First-principles data

* BaO6PbZr2 [P4/mmm, tetragonal], -1% biaxial strain in the (001) plane: PET-OMAD-S (machine-learned potential) E_strain 3.219 meV per atom, mean in-plane stress σ_∥ (positive = tensile) -3.661 GPa
* L11 CuNi: MEAM (force field) energy relative to the P4/mmm phase -6.07 meV per atom